Calculated properties

GGA-PBEsol predicts that the AlB2-type B₂Cr (112̄0) surface (d_slab = 7.4 Å) has an average nearest-neighbour interatomic distance of 1.865 angstrom, an extent of the slab's atomic coordinates along the surface normal of 6.069 angstrom and a minimum atomic pair distance r_min of 1.681 angstrom.
rev-vdW-DF2 gives a 2D sheet of tetragonal FeSe (P4/nmm) (1-layer) (remark: doubtful) an average nearest-neighbour interatomic distance of 2.300 angstrom, a thickness t measured between outermost atomic centres of 2.816 angstrom and an a of 3.636 angstrom.
GGA-PBE gives the (11-20) surface of HfWN2 (P-6m2) (5.9 Å film) an average nearest-neighbour interatomic distance of 2.044 angstrom, an extent of the slab's atomic coordinates along the surface normal of 4.976 angstrom and a minimum atomic pair distance r_min of 2.009 angstrom.
rev-vdW-DF2 gives a 2D sheet of orthorhombic GeS (1-layer) an average nearest-neighbour interatomic distance of 2.415 angstrom, a thickness t measured between outermost atomic centres of 2.578 angstrom, an a of 3.675 angstrom and a b of 4.323 angstrom.
GGA-PBEsol predicts that the (001) surface of Na2FeCdAs2 (P-4m2) (7.2 Å film) has an average nearest-neighbour interatomic distance of 2.779 angstrom, an extent of the slab's atomic coordinates along the surface normal of 4.978 angstrom and a minimum atomic pair distance r_min of 2.641 angstrom.
GGA-PBE predicts that the monoclinic CSi₂ (010) surface (C2/m) (d_slab = 9.7 Å) has an average nearest-neighbour interatomic distance of 1.769 angstrom, an extent of the slab's atomic coordinates along the surface normal of 8.082 angstrom and a minimum atomic pair distance r_min of 1.421 angstrom.
GGA-PBEsol predicts that the (10-10) surface of Ba2SrPt3Sb3 (R32) (9.1 Å film) has an average nearest-neighbour interatomic distance of 2.777 angstrom, an extent of the slab's atomic coordinates along the surface normal of 7.420 angstrom and a minimum atomic pair distance r_min of 2.569 angstrom.
GGA-PBEsol predicts that the orthorhombic ordered Hf₀.₅Zr₀.₅O₂ (100) surface (Pmmn) (d_slab = 3.6 Å) has an average nearest-neighbour interatomic distance of 1.979 angstrom, an extent of the slab's atomic coordinates along the surface normal of 1.901 angstrom and a minimum atomic pair distance r_min of 1.969 angstrom.
GGA-PBE predicts that a (100) surface slab of AlGaLa (roughly 13 angstroms thick, using the ordered phase's crystallographic axes, outermost aluminum atoms replaced by indium) has an average nearest-neighbour interatomic distance of 2.877 angstrom, a thickness t measured between outermost atomic centres of 11.63 angstrom and a substituent–host NN distance in the slab of 2.804 angstrom.
GGA-PBE predicts that the (100) surface of BaFeCoAs2 (I-4m2) (5.9 Å film) (remark: doubtful) has an average nearest-neighbour interatomic distance of 2.503 angstrom, an extent of the slab's atomic coordinates along the surface normal of 4.417 angstrom and a minimum atomic pair distance r_min of 2.245 angstrom.
GGA-PBE gives the tetragonal IrO₄Pt (100) surface (P4̄2₁m) (d_slab = 6.9 Å) an average nearest-neighbour interatomic distance of 1.965 angstrom, an extent of the slab's atomic coordinates along the surface normal of 6.708 angstrom and a minimum atomic pair distance r_min of 1.930 angstrom.
GGA-PBEsol gives the rhombohedral ordered Mg₀.₅Zn₀.₅O (112̄0) surface (R3̄m) (d_slab = 6.0 Å) an average nearest-neighbour interatomic distance of 2.002 angstrom, an extent of the slab's atomic coordinates along the surface normal of 4.437 angstrom and a minimum atomic pair distance r_min of 1.990 angstrom.
GGA-PBE predicts that the tetragonal ordered WGe₀.₅Si₁.₅ (110) surface (P4mm) (d_slab = 6.9 Å) has an average nearest-neighbour interatomic distance of 2.534 angstrom, an extent of the slab's atomic coordinates along the surface normal of 5.125 angstrom and a minimum atomic pair distance r_min of 2.488 angstrom.
GGA-PBE predicts that the InSb-I (110) surface (d_slab = 18.8 Å) has an average nearest-neighbour interatomic distance of 2.860 angstrom, an extent of the slab's atomic coordinates along the surface normal of 16.99 angstrom and a minimum atomic pair distance r_min of 2.842 angstrom.
GGA-PBE predicts that the (0001) surface of Nb3Te4 (P63/m) (5.5 Å film) has an average nearest-neighbour interatomic distance of 2.745 angstrom, an extent of the slab's atomic coordinates along the surface normal of 4.279 angstrom and a minimum atomic pair distance r_min of 2.647 angstrom.
r2SCAN meta-GGA predicts that the monoclinic Cu₅Pt (100) surface (C2/m) (d_slab = 10.5 Å) has an average nearest-neighbour interatomic distance of 2.485 angstrom, an extent of the slab's atomic coordinates along the surface normal of 8.630 angstrom and a minimum atomic pair distance r_min of 2.427 angstrom.
r²SCAN+D3(BJ) predicts that a sheet of WMoS4 (Cm) (1 layer) has an average nearest-neighbour interatomic distance of 2.402 angstrom, a thickness t measured between outermost atomic centres of 3.118 angstrom, an a of 3.173 angstrom and a b of 5.496 angstrom.
GGA-PBE predicts that the tetragonal O₂Zr (100) surface (d_slab = 10.9 Å) (remark: doubtful: the cells may differ in a second way, such as a distortion that only some of them made, so their differences needn't come from the stated change) has an average nearest-neighbour interatomic distance of 2.033 angstrom, an extent of the slab's atomic coordinates along the surface normal of 9.441 angstrom and a minimum atomic pair distance r_min of 2.004 angstrom.
GGA-PBE predicts that the θ-Al₂Cu (100) surface (I4/mcm) (d_slab = 15.2 Å) has an average nearest-neighbour interatomic distance of 2.512 angstrom and an extent of the slab's atomic coordinates along the surface normal of 13.66 angstrom.
r2SCAN meta-GGA gives the hexagonal Cl₃La (0001) surface (d_slab = 4.4 Å) an average nearest-neighbour interatomic distance of 2.804 angstrom, an extent of the slab's atomic coordinates along the surface normal of 3.069 angstrom and a minimum atomic pair distance r_min of 2.804 angstrom.
GGA-PBE gives the FeSi-type RuSi (001) surface (d_slab = 9.5 Å) an average nearest-neighbour interatomic distance of 2.418 angstrom, an extent of the slab's atomic coordinates along the surface normal of 7.829 angstrom and a minimum atomic pair distance r_min of 2.392 angstrom.
GGA-PBEsol gives the orthorhombic InSe (010) surface (Pnnm) (d_slab = 5.5 Å) an average nearest-neighbour interatomic distance of 2.764 angstrom, an extent of the slab's atomic coordinates along the surface normal of 3.109 angstrom and a minimum atomic pair distance r_min of 2.764 angstrom.
GGA-PBE predicts that the tetragonal BNi₂ (100) surface (I4/mcm) (d_slab = 5.0 Å) has an average nearest-neighbour interatomic distance of 1.969 angstrom, an extent of the slab's atomic coordinates along the surface normal of 3.946 angstrom and a minimum atomic pair distance r_min of 1.938 angstrom.
GGA-PBE gives a 2D sheet of ordered InSbTe₁.₅Se₁.₅ an average nearest-neighbour interatomic distance of 2.833 angstrom, a thickness t measured between outermost atomic centres of 7.322 angstrom, an a of 4.158 angstrom, a b of 7.201 angstrom, an average nearest-neighbor distance around Te (CN = 3) of 2.975 angstrom and an average nearest-neighbor distance around Se (CN = 3) of 2.840 angstrom.